B4PAsSb2 (Amm2) (-1.5% biaxial strain in the (010) plane) was studied in GGA-PBEsol, where its lowest optical phonon frequency at Γ (imaginary shown as negative) equals 94.78 cm-1, its Tr(κ_L)/3 at 300 K equals 181.3 W m-1 K-1 and its direction-averaged lattice contribution to the thermal conductivity at 300 K with every element isotopically pure equals 217.2 W m-1 K-1.